Calculated properties

HISS predicts that monoclinic ordered Mg0.4Cd0.4Hg0.2S (010) (space group Cm, no. 8) (6.1 Å thick film) has an IP of 6.89 eV.

PET-MAD-S 1.6 (machine-learned potential) predicts that tetragonal RhZn8 intermetallic (space group I4/mmm, no. 139) (remark: doubtful: it relaxed to a cell whose proportions differ from the given one's by over 8%) has a min. optical phonon freq. at Γ (imag. as negative) of 58.82 cm^-1.

PBEsol predicts that tetragonal Ru2Rh2NiAl5 intermetallic (space group P4mm, no. 99) has an E_form of -0.85 eV/atom.

vdW-DF3-opt1 gives a 2D sheet of rhombohedral indium aluminum telluride InAlTe3 (space group R3m, no. 160) (2 ML) a cleavage energy of 0.41 J/m².

rev-vdW-DF2 predicts that an Ir-for-Si substitution in Mn5Si3-type Y5Si3 (1 out of 12) (remark: doubtful: it includes the strain energy of another functional's geometry) has an energy of substitution of 0.54 eV.

r2SCAN gives a neutral Pb-on-Te antisite (site 2 of 4) in Pb3Sn3Se2Te4 (space group Cm) (36-atom cell) an average outward relaxation of the first-neighbor shell around the defect of -0.054 Å and a largest host-atom relaxation distance of 0.295 Å.

r2SCAN predicts that monoclinic Al3 Ga1 In2 N7 Sc1 (space group Cm, no. 8) has a crystal density of 4.984 g cm⁻³, a mean nearest-neighbour distance of 1.946 Å, a lattice parameter a of 10.90 Å, a lattice parameter b of 3.264 Å, a c of 9.850 Å and a cell angle beta (conventional cell) of 95.47 degrees.

HISS predicts that a 2D sheet of S3 Se1 Sn1 Ti1 (remark: doubtful) has an E_vac − E_CBM of 6.29 eV.

PBEsol gives trigonal hafnium niobium vanadium nitride HfNb2VN4 (space group P3m1, no. 156) an average DOS within approximately ±0.4 eV of the Fermi level of 0.322 states/eV per atom.

PBEsol predicts that monoclinic rubidium sodium copper antimonide RbNaCuSb (space group P21/m, no. 11) has a polycrystalline shear modulus in the Voigt-Reuss-Hill approximation of 9.46 GPa, an E_VRH of 25.07 GPa, a maximum zone-centre vibrational frequency of the computational cell of 251.9 cm^-1, an isotropic Poisson ratio (VRH) of 0.325, an aggregate compressional wave velocity VP of 2.927 km/s and a polycrystalline shear wave velocity of 1.489 km/s.

optB88-vdW predicts that a neutral missing N atom (next to 3 Ge and 1 Zn) in rhombohedral Ge1 N2 Zn1 (space group R3m, no. 160) (supercell of 28 atoms) has a calculated widest DOS gap near the Fermi level EF of 0.607 eV and a calculated E_LUMO − E_HOMO of 0.000 eV. Measurements on undoped Ge1 N2 Zn1 (Pna21) find a band gap of 3.2 eV.

PBEsol predicts that the (10-10) surface of Sc4PtCu2Ga (space group R-3m) (4.0 Å film) has a surface energy per unit area of 1.60 J/m².